{"formula": "hydrolysis of the Ge-Ge bond in Ge(GeH3)(OH)2-GeH3 (a cluster model of germanium) in aqueous solution", "case": "model with 3 extra explicit waters, reacting associatively in pure water", "xc": "LC-ωPBE-D3(BJ)/SMD//B3LYP-D4", "remark": "this method missed its lab check; in ωB97M-V/SMD it lies below a neighboring minimum, so is no barrier from that side", "ΔG at 25 °C from the separated reactants to the first transition state (Ge–O bond formation with hydrogen transfer) [kJ mol⁻¹]": 102.3, "relative free energy of TS3 (2 H transfers, 25 °C, isolated reactants = 0) [kJ mol⁻¹]": 140.7}
{"formula": "germanium–hydrogen bond hydrolysis in Ge(OH)3-H by liquid water", "case": "model with 3 extra explicit waters, reacting associatively in pure water", "xc": "LC-ωPBE-D3(BJ)/SMD//B3LYP-D4", "remark": "this method missed its lab check; in ωB97M-V/SMD it lies below a neighboring minimum, so is no barrier from that side", "first transition-state Gibbs energy referenced to infinitely separated reactants (germanium–oxygen bond formation and 2 hydrogen transfers, 25 °C) [kJ mol⁻¹]": 77.7}
{"formula": "the aqueous oxidation of the Ge-Ge bond of GeH2F-GeH3 (a cluster model of germanium) by H2O2", "case": "3 further explicit waters, etchant at 1 mol/L, multistep oxidation", "xc": "LC-ωPBE-D3(BJ)/SMD//B3LYP-D4", "remark": "this method missed its lab check; in ωB97M-V/SMD it lies below a neighboring minimum, so is no barrier from that side", "first transition-state Gibbs energy referenced to infinitely separated reactants (germanium–oxygen bond formation and 2 hydrogen transfers, 25 °C) [kJ mol⁻¹]": 67.0}
{"formula": "reaction SiH2F-SiH3 + HF2⁻ (Si-Si cleavage, aqueous, Si cluster model)", "case": "3 additional explicit water molecules, 1 M etchant, associative mechanism", "xc": "ωB97M-V/C-PCM//B3LYP-D4", "remark": "this method missed its lab check; no saddle was found, so a constrained structure stands in for it", "ΔG of TS1 for Si-F bond formation at 25 °C with respect to the separate reactants [kJ mol⁻¹]": 35.0}
{"formula": "Si-O hydrolysis aided by F⁻ (aqueous, SiO2 modeled as the cluster SiF3-OSiH3)", "case": "3 additional explicit water molecules, 1 M etchant, associative mechanism", "xc": "PBE0-D3(BJ)/SMD//B3LYP-D4", "remark": "this method missed its lab check; no saddle was found, so a constrained structure stands in for it; in ωB97M-V/SMD it lies below a neighboring minimum, so is no barrier from that side", "ΔG of TS1 for Si-F bond formation at 25 °C with respect to the separate reactants [kJ mol⁻¹]": 22.4}
{"formula": "aqueous cleavage of the As-O bond of As(OH)2-OAs(OH)2 (a cluster model of the native oxide of a III-V compound of As) by water", "case": "model with 3 extra explicit waters, reacting associatively in pure water", "xc": "ωB97M-V/C-PCM//B3LYP-D4", "remark": "this method missed its lab check; in ωB97M-V/SMD it lies below a neighboring minimum, so is no barrier from that side", "ΔG of TS1 for As-O bond formation at 25 °C with respect to the separate reactants [kJ mol⁻¹]": 85.8}
{"formula": "Si-Ge hydrolysis aided by F⁻ (aqueous, SiGe modeled as the cluster SiH2(GeH3)-GeH3)", "case": "microsolvated by 3 additional H2O, c(etchant) = 1 mol/L, direct path without an adduct", "xc": "LC-ωPBE-D3(BJ)/SMD//B3LYP-D4", "remark": "this method missed its lab check; no saddle was found, so a constrained structure stands in for it", "G_rel(TS1) for Si-O formation, Si-Ge scission and H transfer (T = 25 °C, separated reactants = 0) [kJ mol⁻¹]": 112.3}
{"formula": "GeH2(OH)-TeGeH3 + H2O2 reaction in water (Ge–Te bond oxidation, cluster model of GeTe)", "case": "3 extra explicit H2O, [etchant] = 1 M, multistep oxidation pathway", "xc": "ωB97M-V/C-PCM//B3LYP-D4", "remark": "this method missed its lab check; probably too high, as this functional overestimates saddles with a long O-O bond", "Gibbs energy of the first transition state relative to the separated reactants (Te-O forms, O-O breaks and H transfer, 25 °C) [kJ/mol]": 125.3}
{"formula": "the aqueous cleavage of the Si-Cl bond of SiH2(SiH3)-Cl (a cluster model of silicon after a halogen's etch) by water", "case": "3 further explicit waters, in pure water, associative path", "xc": "PBE0-D3(BJ)/SMD//B3LYP-D4", "remark": "this method missed its lab check; no saddle was found, so a constrained structure stands in for it", "ΔG of TS1 for Si-O bond formation at 25 °C with respect to the separate reactants [kJ mol⁻¹]": 24.4}
{"formula": "the aqueous oxidation of the Ge-Si bond of GeH(GeH3)(SiH3)-SiH3 (a cluster model of SiGe) by H2O2", "case": "3 further explicit waters, etchant at 1 mol/L, multistep oxidation", "xc": "ωB97M-V/C-PCM//B3LYP-D4", "remark": "this method missed its lab check; no saddle was found, so a constrained structure stands in for it", "Gibbs energy of the first transition state relative to the separated reactants (Si-O forms, Ge-Si breaks and 2 H transfers, 25 °C) [kJ/mol]": 119.0}
{"formula": "wet chemical oxidation of the Si-Si bond in silicon (cluster model Si(SiH3)2F-SiH3) by aqueous HO2⁻", "case": "3 extra explicit H2O, [etchant] = 1 M, multistep oxidation pathway", "xc": "DLPNO-CCSD(T)/CBS//B3LYP-D4 plus ωB97M-V/SMD solvation", "remark": "this method missed its lab check; no saddle was found, so a constrained structure stands in for it", "ΔG of TS1 for Si-O bond formation at 25 °C with respect to the separate reactants [kJ mol⁻¹]": 28.2}
{"formula": "the aqueous cleavage of the Si-N bond of Si(OH)2-NH in the ring Si(OH)2NH(SiH2NH) (a cluster model of silicon nitride) by H3PO4", "case": "3 further explicit waters, etchant at 1 mol/L, associative path", "xc": "PBE0-D3(BJ)/SMD//B3LYP-D4", "remark": "this method missed its lab check; no saddle was found, so a constrained structure stands in for it", "first transition-state Gibbs energy referenced to infinitely separated reactants (silicon–oxygen bond formation and 3 hydrogen transfers, 25 °C) [kJ mol⁻¹]": 3.7}
{"formula": "aqueous oxidation of the Si-Si bond of SiH2(OH)-SiH2PH2 (a cluster model of phosphorus-doped silicon) by H2O2", "case": "3 extra explicit H2O, [etchant] = 1 M, multistep oxidation pathway", "xc": "DLPNO-CCSD(T)/CBS//B3LYP-D4 plus ωB97M-V/SMD solvation", "remark": "this method missed its lab check; in ωB97M-V/SMD it lies below a neighboring minimum, so is no barrier from that side", "ΔG at 25 °C from the separated reactants to the first transition state (Si–O bond formation with hydrogen transfer) [kJ mol⁻¹]": 85.5}
{"formula": "the aqueous cleavage of the Ge-F bond of [GeF5-F]²⁻ by OH⁻", "case": "3 further explicit waters, etchant at 1 mol/L, dissociative path", "xc": "ωB97M-V/SMD//B3LYP-D4", "remark": "this method missed its lab check; no saddle was found, so a constrained structure stands in for it; continuum solvation is poor at so high a charge", "Gibbs energy of the first transition state relative to the separated reactants (Ge-F breaks, 25 °C) [kJ/mol]": 139.0, "ΔG(TS2, Ge–O formation + H transfer) vs. separated reactants at 25 °C [kJ mol⁻¹]": 142.7}
{"formula": "Si–H bond cleavage by H2O in the Si(GeH3)3–H cluster model of SiGe in aqueous solution", "case": "model with 3 extra explicit waters, reacting associatively in pure water", "xc": "ωB97M-V/C-PCM//B3LYP-D4", "remark": "this method missed its lab check; in ωB97M-V/SMD it lies below a neighboring minimum, so is no barrier from that side", "first transition-state Gibbs energy referenced to infinitely separated reactants (silicon–oxygen bond formation and 2 hydrogen transfers, 25 °C) [kJ mol⁻¹]": 121.2}
{"formula": "neutral aqueous hydrolysis of the Si-O bond in the HSQ model cluster SiH2(OH)-OSiH3", "case": "model with 3 extra explicit waters, reacting associatively in pure water", "xc": "PBE0-D3(BJ)/SMD//B3LYP-D4", "remark": "this method missed its lab check; in ωB97M-V/SMD it lies below a neighboring minimum, so is no barrier from that side", "first transition-state Gibbs energy referenced to infinitely separated reactants (silicon–oxygen bond formation and 2 hydrogen transfers, 25 °C) [kJ mol⁻¹]": 69.7, "ΔG(TS2, Si–O cleavage + H transfer) vs. separated reactants at 25 °C [kJ mol⁻¹]": 70.6}